wurtzite cadmium(II) selenide (P63mc, No. 186) by PBE+D4 -> electron effective mass 0.06 m_0 [experiment: electron mass = 0.13 m_e (wurtzite, 300 K)]
rhombohedral ordered In0.5Ga0.5AlO3 (R3, No. 146), -1.2% biaxial strain in the (0001) plane by SCAN -> electron effective mass 0.34 m_0